Simulation summary

RuO₄/H₂ thermal ALD process for Ru on Ru(10-11), doses: 10 Pa for 2 s then 100 Pa for 10 s, with 5 s purges; a mean-field microkinetic model on rev-vdW-DF2 (worse than guessing on published processes) (remark: this model missed its lab check; self-limited growth; the precursor alone deposits more if its residues can form a compound); net growth per cycle (GPC) of Ru at 400 °C 5.0 atoms/nm²